Calculated properties

At the HISS level, the (11-20) surface of MgZn2N2 (P-3m1) (5.0 Å film) shows an electron affinity (EA) of 4.2 eV.
At the r²SCAN+rVV10 level, a neutral Yb self-interstitial (Ybᵢ) in Au3 Yb7 (P6₃mc, No. 186) (Au-rich case, periodic cell with 40 atoms) (remark: doubtful: it includes the strain energy of another functional's geometry) shows a ΔE_f of 2.6 eV.